Calculated properties

When an O atom (bonded to 3 Ga; 3.95 Å from the defect) at interstitial H (charge -1; as H on metal; nearest metals Ga at 1.6 Å, In at 2.5 Å, Ga at 2.7 Å, Ga at 2.8 Å and In at 3.5 Å) in a-In-Ga-O (cation ratio In:Ga = 1:2) is calculated with r2SCAN (remark: such values missed their lab check; a learned potential made the glass; usually not the lowest form at this charge; includes a lasting rearrangement of the glass), the quadrupole coupling C_Q of ¹⁷O is 4.16 MHz and the field-gradient asymmetry η is 0.78.